Nb3 Ni1 (Pm3̄n)
functional: PBEsol
mean atomic volume: 15.9 Å3/atom